Computed values

Q: What does DD-PBE0 + transition-state theory with r²SCAN prefactors give for H_i in a-In-Ga-O (In:Ga = 3:1) (model 4 (180 atoms/cell)) (remark: a learned potential made the glass; the activation energy is too high, to judge by measurements; corrected for the glass's own relaxation)?
A: The log10 of the diffusivity's Arrhenius prefactor in cm²/s (charge +1, 100 to 400 °C) is -1.9.

Q: What does HSE06 (relaxed in HSE06) + transition-state theory with r²SCAN prefactors give for interstitial hydrogen in low-density amorphous InGaZnO₄ (4.75 g/cm³) (model 6 (168 atoms/cell)) (remark: a learned potential made the glass; the activation energy is too high, to judge by measurements)?
A: The log10 of the diffusivity's Arrhenius prefactor in cm²/s (charge +1, 100 to 400 °C) is -1.9.

Task: estimate the DD-PBE0 + transition-state theory with r²SCAN prefactors result for interstitial H in amorphous In-Zn oxide (In:Zn = 1:3) (153-atom sample no. 2) (remark: a learned potential made the glass; the activation energy is too high, to judge by measurements).
Answer: log10 of the diffusivity's Arrhenius prefactor in cm²/s (charge +1, 100 to 400 °C) -0.4

Q: What does HSE06 (relaxed in HSE06) + transition-state theory with r²SCAN prefactors give for an O vacancy in amorphous In2O3 (180-atom sample no. 1) (remark: a learned potential made the glass; not checked against measurements; corrected for the glass's own relaxation; a lower path may be missing)?
A: The log10 of the diffusivity's Arrhenius prefactor in cm²/s (charge +2, 100 to 400 °C) is -1.5.